Calculated properties

When an O atom (bonded to 2 In and 1 Zn at 2.06 to 2.11 Å) in a-InZnO (In:Zn = 2:1) (quenched sample no. 7, free of defects) is calculated with HSE06 on r²SCAN geometries (remark: such values missed their lab check; a learned potential made the glass), the C_Q(¹⁷O) is -1.89 MHz.

When an Ir substitutional on Ti (Ir<sub>Ti</sub>) in antiferrodistortive SrTiO<sub>3</sub> (charge +2, spin 3/2, about C1 symmetry, nucleus: O with 1 Ir at 1.89 Å, 1 Ti at 2.13 Å and 2 Sr at 2.72 to 2.76 Å, 1.89 Å from the atom with the most spin) is calculated with HSE06 (remark: some of the distortion may be the host's own), the ¹⁷O isotropic hyperfine coupling constant is -5.89 MHz, the uniaxial hyperfine constant b of the oxygen-17 nucleus (A∥ = a + 2b) is 6.69 MHz, the ¹⁷O quadrupole coupling constant is -5.15 MHz, the η is 0.05, the Voronoi spin population of the atom is 0.233 electrons and the N<sub>s</sub>↑ − N<sub>s</sub>↓ in the atom's PAW sphere is 0.004 electrons.